TiN(100) (bare), band of the antisymmetric Ti-N stretch of N bonded to Mo and five Ti (the lower in wavenumber of 2 such; one mode per cell) at the reacting site after the step MoO2Cl2 → MoO2Cl* + Cl*, cell area 1.2 nm² by PBEsol (remark: such values missed their lab check in r2SCAN+rVV10; the product may have lower forms) -> harm. freq. 518 cm⁻¹
β-Si3N4(0001) with 6.0 NH2 and 6.0 NH per nm², band of the antisymmetric N-H stretch of NH2 bonded to Hf and Si (one mode per cell) at the reacting site after the step N-Hf(NH2)(NMe2)2* + NH3 → N-Hf(NH2)2(NMe2)* + HNMe2 (earlier: Hf(NMe2)4 binds at N-H and loses NMe2 as HNMe2, then NH3 replaces the grafted group's NMe2 with NH2, releasing HNMe2), 1.5 nm² cell by r2SCAN+rVV10 (remark: such values missed their lab check in r2SCAN+rVV10; the product may have lower forms) -> harm. freq. 3542 cm⁻¹, fundamental frequency in the Morse oscillator model 3385 cm⁻¹, ν̃_harm with H replaced by ²H 2606 cm⁻¹
hydroxylated m-HfO2(-111) surface (OH coverage: 2.3 nm⁻² terminal, 2.3 nm⁻² bridging), band of the O-H stretch of weakly hydrogen-bonded OH bonded to Hf (2 modes per cell) at the reacting site after the step Mo(CO)6 → Mo(CO)5* + CO, cell area 1.3 nm² by PBEsol (remark: such values missed their lab check in r2SCAN+rVV10; the product may have lower forms) -> intensity-weighted average harmonic wavenumber 3689 cm⁻¹
Q³ α-cristobalite SiO2(101) surface (4.9 SiOH nm⁻²), gain peak (mostly the O-H stretch of hydrogen-bonded OH bonded to Si; the lower in wavenumber of 2 such) in the infrared difference spectrum (after less before, reacting groups only, field normal to the surface, 20 cm-1 line width) of the step O-H* + SiMe3(OMe) → O-SiMe2(OMe)* + CH4, cell area 1.6 nm² by r2SCAN+rVV10 (remark: such values missed their lab check in r2SCAN+rVV10; the product may have lower forms) -> harm. freq. 3427 cm⁻¹
H-passivated Si(100)-2×1 surface made up of H–Si–Si–H dimers, band of the Si-H stretch of SiH bonded to three Si (5 modes per cell) at the reacting site before the step Si-H* + Hf(MeCp)2Me(OMe) → Si-Hf(MeCp)2(OMe)* + CH4, cell area 1.2 nm² by rev-vdW-DF2 -> intensity-weighted average harmonic wavenumber 2083 cm⁻¹
uncovered (0001) face of ruthenium, band of the antisymmetric C-H stretch of CH3 bonded to N (2 modes per cell) at the reacting site before the step NMe2* → MeN=CH2* + H* (earlier: NMe2 is adsorbed alone), cell area 1.0 nm² by PBEsol (remark: such values missed their lab check in r2SCAN+rVV10) -> intensity-weighted average harmonic wavenumber 2972 cm⁻¹
wurtzite gallium nitride, nearest-neighbor Al_Ga–Be_Ga pair, charge 0, Cs symmetry, local vibrational mode: the 2nd highest of 8 by HSE06 at r2SCAN's lattice (remark: may lie within the host's longitudinal optical band) -> harm. freq. 782 cm⁻¹
InGaZnO4 (amorphous, surface OH: 6.9 nm⁻²), band of the bend of OH bonded to two Zn (one mode per cell) at the reacting site before the step O-H* + AlMe3 → O-AlMe2* + CH4, cell area 1.2 nm² by r2SCAN+rVV10 (remark: such values missed their lab check in r2SCAN+rVV10; one small patch, and a learned potential made the glass) -> harm. freq. 767 cm⁻¹, ν̃_harm with H replaced by ²H 567 cm⁻¹
wurtzite AlN [P63mc], Sc on Al's site next to interstitial N, charge -1, Cs symmetry, local vibrational mode: the highest of 2 by RPBE at r2SCAN's lattice -> harm. freq. 1106 cm⁻¹
4H-SiC(0001), with one OH on each top Si atom, band of the bend of OH bonded to Mo and Si (the higher in wavenumber of 2 such; one mode per cell) at the reacting site after the step O-H* + MoO2Cl2 → O-MoO2Cl* + HCl, 1.0 nm² cell by PBEsol (remark: an idealized termination; the product may have lower forms) -> harm. freq. 1063 cm⁻¹
bare Rh(111), band of the rock of CH3 bonded to two Rh (the higher in wavenumber of 2 such; one mode per cell) at the reacting site before the step Me* + H* → CH4 (earlier: CH4 dissociates at a bond to H), 1.0 nm² cell by rev-vdW-DF2 (remark: such values missed their lab check in r2SCAN+rVV10) -> harm. freq. 681 cm⁻¹
hydroxylated (-111) face of monoclinic-phase ZrO2 with bridge-bonded OH at an areal density of 4.5 nm⁻², band of the bend of OH bonded to Hf and two Zr (the lower in wavenumber of 2 such; one mode per cell) at the reacting site after the step O-H* + O-HfCl3* → (O)2HfCl2* + HCl (earlier: HfCl4 binds at O-H and loses Cl as HCl), cell area 1.3 nm² by r2SCAN+rVV10 (remark: such values missed their lab check in r2SCAN+rVV10; the product may have lower forms) -> harm. freq. 590 cm⁻¹, ν̃_harm with H replaced by ²H 476 cm⁻¹